Computed values

ωB97M-V/SMD//B3LYP-D4 with no outer waters predicts that [Ca(C3H2O4)(OH)(H2O)5]⁻(aq) (capped trigonal prismatic, singlet, ligand bound by 1 carboxyl O; ligand, in any protonation state: malonate) has a partial charge on Ca from IAO population analysis of 1.77 e, an IAO charge of malonate of -1.72 e, an intrinsic atomic orbital (IAO) charge of the hydroxo ligand of -0.73 e, an average IAO charge per water ligand of -0.06 e and an intrinsic atomic orbital (IAO) charge of the most positive hydrogen of 0.418 e.
ωB97M-V/SMD//B3LYP-D4 with no outer waters predicts that [Ca(C2O4)(OH)(H2O)6]⁻(aq) (distorted dodecahedral, singlet, ligand bound by 1 carboxyl O; ligand, in any protonation state: oxalate) has a partial charge on Ca from IAO population analysis of 1.76 e, a q_IAO(ox) of -1.77 e, an average IAO charge per water ligand of -0.04 e, an intrinsic atomic orbital (IAO) charge of the hydroxo ligand of -0.72 e and an intrinsic atomic orbital (IAO) charge of the most positive hydrogen of 0.423 e.